Calculated properties

formula, space group, method, remark, "energy of mixing ΔE_mix (reference states: Zr₃O₂ and Zr₃N₂, both in space group R3̄c) [meV atom⁻¹]"
Zr₆O₃N, No. 146, MS1, doubtful: it includes the strain energy of another functional's geometry, -10.03